We ran r2SCAN on a V_O–H pair near the amorphous Al2O3/β-Ga2O3(-201) heterointerface (3.1 angstroms inside the Al2O3 (amorphous) from interface 1) (remark: one site in one model; a lower structure may be missing; not checked against measurements) and found that its binding energy (positive if bound) relative to interstitial H 5.3 Å into the amorphous Al2O3 (Fermi level at the CBM of β-Ga2O3) is 0.39 eV.